Computed values

Si(001) channel with La-doped HfO2/SiO2 as gate dielectric, Si dangling bond (backed by two Si and one O) (charge 0; spin moment 1 μB; 0.4 Å into the Si from the Si/SiO2 interface at the channel's lower face; nearest its centre are Si at 0.0 Å, O at 1.7 Å and Si at 2.4 Å) in a stack | PBEsol on HSE06 geometries (remark: atoms' shifts narrowly missed their lab check; one small model of the interface) | defect-induced initial-state Si 2p core-level shift for one atom 0.0 Å from the defect center: 0.14 eV | defect-induced initial-state O 1s core-level shift for one atom 1.7 Å from the defect center: 0.10 eV | mean initial-state Si 2p core-level shift (CLS) in binding energy due to the defect for 2 atoms at 2.4 Å from its centre: 0.07 eV | defect-induced initial-state Si 2p core-level shift for one atom 3.1 Å from the defect center: 0.03 eV | defect-induced initial-state Si 2p core-level shift for one atom 3.6 Å from the defect center: 0.02 eV | defect-induced initial-state Si 2p core-level shift for one atom 3.7 Å from the defect center: 0.01 eV
SiO2/Si(001) interface at a compressive biaxial strain of 1.5%, interstitial H (charge +1; 8.1 Å into the Si from the interface; nearest its centre are H at 0.0 Å, Si at 1.6 Å and Si at 1.6 Å) in a stack | PBEsol on HSE06 geometries (remark: atoms' shifts narrowly missed their lab check; one small model of the interface) | defect-induced initial-state Si 2p core-level shift for one atom 3.3 Å from the defect center: 0.38 eV | mean initial-state Si 2p core-level shift (CLS) in binding energy due to the defect for 2 atoms at 3.6 Å from its centre: 0.31 eV | mean initial-state Si 2p core-level shift (CLS) in binding energy due to the defect for 4 atoms at 3.8 Å from its centre: 0.30 eV | mean initial-state Si 2p core-level shift (CLS) in binding energy due to the defect for 2 atoms at 4.1 Å from its centre: 0.29 eV